First-principles data

| Formula | Case | Theory | Remark | E_th (thermochemical, 0 K) [eV] |
|---|---|---|---|---|
| gas-phase ion-pair formation e⁻ + HfCp → Hf⁺ + Cp⁻ + e⁻ | - | ωB97M-V//ωB97X-D3(BJ) | not checked against measurements; spin-contaminated; an atom's spin-orbit lowering may be too small | 8.87 |
| the gas-phase dissociative electron attachment e⁻ + GaHEt → GaEt + H⁻ | - | r²SCAN-D4//ωB97X-D3(BJ) | not checked against measurements | 1.14 |
| gas-phase reaction e + WCl4(OH) → OH⁺ + WCl4 + 2e | - | B2GP-PLYP-D3(BJ)//ωB97X-D3(BJ) | not checked against measurements | 16.53 |
| Br⁻ + NiCl⁺ ion-pair channel of gas-phase NiClBr under electron impact | - | r²SCAN-D4//ωB97X-D3(BJ) | not checked against measurements | 9.26 |
| electron-induced ion-pair dissociation of gaseous Ru(CO)4 into CO⁺ and Ru(CO)3⁻ | - | ωB97M-V//ωB97X-D3(BJ) | not checked against measurements; unsure, as CCSD(T) disagrees | 14.24 |
| gas-phase electron-impact dissociative ionization BCl(OH) + e⁻ → Cl⁺ + B(OH) + 2e⁻ | - | B2GP-PLYP-D3(BJ)//ωB97X-D3(BJ) | not checked against measurements | 16.04 |
| dissociative electron ionisation of an isolated SiHBrI2 molecule into SiBrI2⁺, atomic hydrogen and 2 outgoing electrons | - | ωB97M-V//ωB97X-D3(BJ) | not checked against measurements | 10.93 |
| H⁻ + CHCN⁺ ion-pair channel of gas-phase CH2CN under electron impact | parent molecule: cyanomethyl radical | r²SCAN-D4//ωB97X-D3(BJ) | not checked against measurements | 14.32 |
| the gas-phase ion-pair formation e⁻ + Ge(CF3) → Ge⁺ + CF3⁻ + e⁻ | - | PBE0-D3(BJ)//ωB97X-D3(BJ) | not checked against measurements | 8.80 |
| gas-phase dissociative ionization e⁻ + GeH3(OtBu) → GeH3⁺ + OtBu + 2 e⁻ | - | B2GP-PLYP-D3(BJ)//ωB97X-D3(BJ) | not checked against measurements | 11.72 |
| dissociative electron ionisation of an isolated MoH2Cl3 molecule into MoHCl3⁺, atomic hydrogen and 2 outgoing electrons | - | B2GP-PLYP-D3(BJ)//ωB97X-D3(BJ) | not checked against measurements | 10.61 |
| gas-phase dissociative electron attachment e⁻ + Mo(iPr)Cl5 → Mo(iPr)Cl4⁻ + Cl | - | PBE0-D3(BJ)//ωB97X-D3(BJ) | not checked against measurements | -2.03 |
| Ti(SH)3⁻ + SH channel of dissociative attachment to Ti(SH)4 in the gas phase | - | CCSD(T)//ωB97X-D3(BJ) | not checked against measurements; a large triples correction | 1.49 |
| the gas-phase ion-pair formation e⁻ + SrMe → Sr⁺ + CH3⁻ + e⁻ | - | ωB97M-V//ωB97X-D3(BJ) | not checked against measurements | 7.05 |
| the gas-phase dissociative electron attachment e⁻ + PH(NMe2) → P(NMe2)⁻ + H | - | r²SCAN-D4//ωB97X-D3(BJ) | not checked against measurements | 2.50 |
| the gas-phase dissociative ionization e⁻ + Sc(SiMe3)Cl2 → ScCl2⁺ + SiMe3 + 2 e⁻ | - | ωB97M-V//ωB97X-D3(BJ) | not checked against measurements | 9.44 |